First-principles data

Task: estimate the rSCAN result for monoclinic Li8Ge2SO7 (Pm, monoclinic) (remark: doubtful: it includes the strain energy of another functional's geometry).
Answer: mixing enthalpy with respect to Cmcm Li4GeO4 and Cmcm Li4GeS4 53.78 meV/atom